DFT results

formula, case, theory, remark, result
CN* on Al-terminated NiAl(100), -, rev-vdW-DF2, this method missed its lab check, formation energy w.r.t. CH4(g) + NH3(g) + H2(g) 1.48 eV
Ga on Si's site near the interface of amorphous SiO2 on amorphous InGaZnO4 (model 2), "2.8 Å into the amorphous SiO2 from interface 1, at a site bonded to 4 O, Fermi level at the VBM of amorphous InGaZnO4, against α-Ga and Si", HISS, one site in one model; a hybrid's energy for a metal is a doubtful reference; not checked against measurements, formation energy for a defect charge of +1 5.12 eV; formation energy for a defect charge of 0 6.39 eV; formation energy for a defect charge of -1 7.44 eV
CH3CCHC(CH3)O on Co/Si-terminated CoSi2(110), -, RPBE//rev-vdW-DF2, the same calculation in rev-vdW-DF2 missed its lab check, formation energy w.r.t. CH4(g) + H2O(g) + H2(g) 5.63 eV
Ni(tmeda) adsorbed on Si-terminated NiSi2(111) precovered with 5.2 Cl per nm², "1.15 nm² cell, tmeda: tetramethylethylenediamine", rev-vdW-DF2, this method missed its lab check on clean surfaces, formation energy w.r.t. Ni(s) + CH4(g) + NH3(g) + H2(g) 3.72 eV; coverage-induced change in adsorption energy from the clean surface (positive if weaker) -0.14 eV
interstitial H near the interface of pseudomorphic In0.5Ga0.5As on InP(001), "7.0 Å into the InP from interface 1, bonded to 1 P at charge +1, bonded to 1 In at charge -1, Fermi level at the VBM of In0.5Ga0.5As, against H2 molecules", r2SCAN meta-GGA, one site in one model; not checked against measurements, formation energy for a defect charge of 0 1.67 eV
Al(C2H5)3Cl on the (101) face of Al/Cu-terminated θ-CuAl2, -, rev-vdW-DF2, this method missed its lab check, formation energy w.r.t. Al(s) + CH4(g) + HCl(g) + H2(g) 2.03 eV
SiH3SiH2 adsorbed on Si-terminated IrSi(011) (axes b < a < c) precovered with 2.5 CH2CHCH2 per nm², surface cell area 1.57 nm², rev-vdW-DF2, this method missed its lab check on clean surfaces, formation energy referenced to gas-phase SiH4 and H2 -1.62 eV
CHCHCCHCHCHCC adsorbed on Rh(100), -, r2SCAN+rVV10//rev-vdW-DF2, the same calculation in rev-vdW-DF2 missed its lab check, formation energy referenced to gas-phase CH4 and H2 7.45 eV
atomic aluminum adsorbed on platinum (111), -, RPBE//rev-vdW-DF2, the same calculation in rev-vdW-DF2 missed its lab check, ΔE_form vs. Al(s) -1.25 eV
interstitial O near the interface of Al2O3 on cation-terminated In0.5Ga0.5As(001), "9.0 Å into the In0.5Ga0.5As from interface 2, the lower cation-terminated (001) face of In0.5Ga0.5As against Al2O3, bonded to 1 As + 1 Ga at charge 0, bonded to 2 Ga + 2 In at charge -2, Fermi level at the VBM of In0.5Ga0.5As, against O2 molecules", HSE06 hybrid DFT, one site in one model; not checked against measurements, formation energy for a defect charge of 0 -1.04 eV
"H_i defect in amorphous In-Ga-Mg oxide, cation ratio In:Ga:Mg = 1:1:1", "O of the OH group coordinated to 2 In + 1 Mg, avg. of 5 sites, εF at CBM, vs. 1/2 H2", HSE06 hybrid DFT, a learned potential made the glass; not checked against measurements, energy of formation for charge state +1 -0.23 eV
CH3CH(ads) on the mixed Si–Ti termination of C54-TiSi2(131) (unit cell edges a < b < c), -, r2SCAN+rVV10//rev-vdW-DF2, the same calculation in rev-vdW-DF2 missed its lab check, formation energy referenced to gas-phase CH4 and H2 0.87 eV